Compound  Space group  System  Method  Result
tetragonal AuCu2GaS4  I-42m  (001)-plane biaxial strain: -2%  PBEsol+DMFT  largest screened d-shell local moment in the paramagnetic phase 0.018 μB; largest instantaneous d-shell magnetic moment 0.418 μB; QP mass enhancement 1.007
MnCr2SiSe6  R3  -  PBEsol+DMFT  largest screened d-shell local moment in the paramagnetic phase 4.343 μB; largest instantaneous d-shell magnetic moment 4.402 μB
cubic Fe4PtPd  F-43m  [001] axis strained by +2%, remaining dimensions unchanged  PBEsol+DMFT  largest screened d-shell local moment in the paramagnetic phase 2.067 μB; largest instantaneous d-shell magnetic moment 2.494 μB
monoclinic Ti2V6C4AsP3  Cm  -  PBEsol+DMFT  largest screened d-shell local moment in the paramagnetic phase 0.141 μB; largest instantaneous d-shell magnetic moment 1.779 μB; QP mass enhancement 1.175
CuCrO2  P63/mmc  -1.5% biaxial strain in the (0001) plane  PBEsol+DMFT  largest screened d-shell local moment in the paramagnetic phase 2.899 μB; largest instantaneous d-shell magnetic moment 3.046 μB
BiNiO3  R3m  -  PBEsol+DMFT  largest screened d-shell local moment in the paramagnetic phase 0.585 μB; largest instantaneous d-shell magnetic moment 1.370 μB; QP mass enhancement 2.722
tetragonal Pd4CoNi4  I4/mmm  -  PBEsol+DMFT  largest screened d-shell local moment in the paramagnetic phase 1.759 μB; largest instantaneous d-shell magnetic moment 1.951 μB
TiC  Cmmm  -  PBEsol+DMFT  largest screened d-shell local moment in the paramagnetic phase 0.047 μB; largest instantaneous d-shell magnetic moment 1.508 μB; QP mass enhancement 1.102
tetragonal HfPd8  I4/mmm  -  PBEsol+DMFT  largest screened d-shell local moment in the paramagnetic phase 0.042 μB; largest instantaneous d-shell magnetic moment 0.703 μB; QP mass enhancement 1.083
tetragonal TiRhCo2  P4/mmm  -  PBEsol+DMFT  largest screened d-shell local moment in the paramagnetic phase 0.408 μB; largest instantaneous d-shell magnetic moment 1.594 μB; QP mass enhancement 1.605
rhombohedral CuPd5  R32  -  PBEsol+DMFT  largest screened d-shell local moment in the paramagnetic phase 0.125 μB; largest instantaneous d-shell magnetic moment 0.701 μB; QP mass enhancement 1.207
orthorhombic MnCoZn4  Immm  same cell size and shape as MnRuZn4  PBEsol+DMFT  largest screened d-shell local moment in the paramagnetic phase 3.245 μB; largest instantaneous d-shell magnetic moment 3.411 μB
cubic Cr6SnP  Pm-3  -  PBEsol+DMFT  largest screened d-shell local moment in the paramagnetic phase 0.210 μB; largest instantaneous d-shell magnetic moment 1.954 μB; QP mass enhancement 1.289
rhombohedral Sc4PdPt2Ga  R-3m  -  PBEsol+DMFT  largest screened d-shell local moment in the paramagnetic phase 0.017 μB; largest instantaneous d-shell magnetic moment 0.738 μB; QP mass enhancement 1.002
cubic ScTaMoIr  F-43m  same cell size and shape as TiTaMoIr  PBEsol+DMFT  largest screened d-shell local moment in the paramagnetic phase 0.186 μB; largest instantaneous d-shell magnetic moment 1.692 μB; QP mass enhancement 1.090
D019 MoCo3  P6_3/mmc  (0001)-plane biaxial strain: -0.5%  PBEsol+DMFT  largest screened d-shell local moment in the paramagnetic phase 0.229 μB; largest instantaneous d-shell magnetic moment 1.763 μB; QP mass enhancement 1.519